First-principles data

## tantalum pentoxide (Ta2O5) [Cmmm]
DFT (PBEsol) results
remark: doubtful: it includes the strain energy of another functional's geometry
total energy with respect to the I4/mmm structure: -150.1 meV/atom